Sn_Mg-doped MgZnO2 (Pmc21) at 12.5% site fraction, 2.6×10²¹ Sn/cm³ (ordered alloy, neutral dopants in a periodic supercell, undoped r2SCAN lattice parameters, without SOC) was studied in LAK on r2SCAN geometries (remark: not checked against measurements; the host is distorted throughout the cell; one dopant per cell can't show mixed charge states), where its number of free carriers per dopant in the host's bands equals 0.00.

GaAlAs2 (P-4m2) with C on 3.12% of the Ga sites (3.4×10²⁰ cm⁻³) (ordered alloy, periodic array of neutral dopants, at the undoped r2SCAN lattice, no spin-orbit coupling) was studied in TASK on r2SCAN geometries (remark: not checked against measurements; one dopant per cell can't show mixed charge states), where its number of free carriers per dopant in the host's bands equals 0.00.